Calculated properties

We ran r2SCAN on Ru3IrGa4 in Im-3m, no. 229 (remark: doubtful) and found that its energy of mixing from IrGa and RuGa in the Pm-3m structure is -37.44 meV/atom.